r2SCAN meta-GGA gives Pd14PtCu in Amm2 an average net Bader charge per Pd atom of -0.01 e, an average net Bader charge per Pt atom of -0.28 e and an average net Bader charge per Cu atom of 0.35 e.

r2SCAN meta-GGA gives Sc4MgAgGa2 in R-3m an average net Bader charge per Sc atom of 1.37 e, an average net Bader charge per Mg atom of 1.07 e, an average net Bader charge per Ag atom of -1.62 e and an average net Bader charge per Ga atom of -2.46 e.

r2SCAN+rVV10 gives C16H14CdN6S4 in P-1 an average net Bader charge per Cd atom of 1.31 e, an average net Bader charge per C atom of 0.26 e, an average net Bader charge per N atom of -1.41 e, an average net Bader charge per H atom of 0.17 e and an average net Bader charge per S atom of 0.17 e.

r2SCAN+rVV10 gives C12H36AgBiI12N4 in P-1 an average net Bader charge per Ag atom of 0.33 e, an average net Bader charge per Bi atom of 1.15 e, an average net Bader charge per C atom of 0.04 e, an average net Bader charge per N atom of -1.12 e, an average net Bader charge per H atom of 0.19 e and an average net Bader charge per I atom of -0.37 e.

r2SCAN meta-GGA gives Y3Ga5 in Cmcm an average net Bader charge per Y atom of 1.57 e and an average net Bader charge per Ga atom of -0.94 e.

r2SCAN meta-GGA predicts that SrIr2Al10 in Cmcm has an average net Bader charge per Sr atom of 1.23 e, an average net Bader charge per Ir atom of -5.47 e and an average net Bader charge per Al atom of 0.97 e.

r2SCAN+rVV10 gives Cu(CO)(HSO4) in P21/c an average net Bader charge per Cu atom of 0.89 e, an average net Bader charge per H atom of 0.67 e, an average net Bader charge per C atom of 1.07 e, an average net Bader charge per S atom of 4.06 e and an average net Bader charge per O atom of -1.34 e.

r2SCAN+U gives SrCuMg30O32 in P4/mmm an average net Bader charge per Sr atom of 1.46 e, an average net Bader charge per Cu atom of 1.16 e, an average net Bader charge per Mg atom of 1.74 e and an average net Bader charge per O atom of -1.72 e.

r2SCAN+rVV10 gives CsCaAsI6 in P312 an average net Bader charge per Cs atom of 0.84 e, an average net Bader charge per Ca atom of 1.51 e, an average net Bader charge per As atom of 0.70 e and an average net Bader charge per I atom of -0.51 e.

r2SCAN meta-GGA predicts that CuRhVS4 in Imma has an average net Bader charge per Cu atom of 0.62 e, an average net Bader charge per Rh atom of 0.61 e, an average net Bader charge per V atom of 1.57 e and an average net Bader charge per S atom of -0.70 e.

r2SCAN meta-GGA predicts that ordered Nb3In0.5Al0.5 in Pm-3 has an average net Bader charge per Nb atom of 0.15 e, an average net Bader charge per In atom of -0.88 e and an average net Bader charge per Al atom of -0.02 e.

r2SCAN meta-GGA predicts that SmRuAsO in P4/nmm has an average net Bader charge per Sm atom of 2.07 e, an average net Bader charge per Ru atom of -0.23 e, an average net Bader charge per As atom of -0.45 e and an average net Bader charge per O atom of -1.39 e.